Calculated properties

scrutinyite-type tin(IV) oxide, +2.4% [001] uniaxial strain by rigid-ion Morse (force field) → elastic strain energy 5.996 meV/atom, uniaxial tensile stress (negative in compression) 6.773 GPa
IrAg2CuAl4 (space group P3m1), +1.5% biaxial strain parallel to (0001) by DFT-HSE06 → D(E) averaged from about 0.2 eV below to about 0.2 eV above EF 0.193 states/eV per atom